Calculated properties

- Ni3Pt2 [I4/mmm, No. 139]: r2SCAN meta-GGA computed band-gap energy (incl. SOC) 0.00 eV
- SrMgSb2 [P4/nmm, No. 129]: r2SCAN+rVV10 computed band-gap energy (incl. SOC) 0.00 eV
- K3HgNp2O9 [P-3m1, No. 164]: r2SCAN meta-GGA computed band-gap energy (incl. SOC) 0.00 eV
- Li4Mg2HgTl [P-4m2]: r2SCAN meta-GGA computed band-gap energy (incl. SOC) 0.00 eV
- Cs4SrCa3Br12 [Im-3m]: HSE06 hybrid DFT computed band-gap energy (incl. SOC) 5.53 eV
- Sr2PtAs3 [Fmmm, No. 69]: r2SCAN+rVV10 computed band-gap energy (incl. SOC) 0.00 eV
- YPd12Sn3 [P4/mmm, No. 123]: r2SCAN meta-GGA computed band-gap energy (incl. SOC) 0.00 eV
- Hf3AlCN [P-3m1, No. 164]: r2SCAN meta-GGA computed band-gap energy (incl. SOC) 0.00 eV
- Co3Ir2 [P2/c, No. 13]: r2SCAN meta-GGA computed band-gap energy (incl. SOC) 0.00 eV
- Ti4NbIr [C2/m, No. 12]: r2SCAN meta-GGA computed band-gap energy (incl. SOC) 0.00 eV
- YTiSb [I4/mmm, No. 139]: r2SCAN meta-GGA computed band-gap energy (incl. SOC) 0.00 eV
- ordered Ag2Te0.5Se2.5 [I4/m, No. 87]: HSE06 hybrid DFT computed band-gap energy (incl. SOC) 0.00 eV
- EuMgPb [Pnma, No. 62]: r2SCAN meta-GGA computed band-gap energy (incl. SOC) 0.00 eV
- SrCePt2As2 [P-3m1]: r2SCAN meta-GGA computed band-gap energy (incl. SOC) 0.00 eV
- La2Ir3PdAl4 [P-4m2]: r2SCAN meta-GGA computed band-gap energy (incl. SOC) 0.00 eV
- In2Pu2Br7 [Cmmm]: r2SCAN+rVV10 computed band-gap energy (incl. SOC) 0.00 eV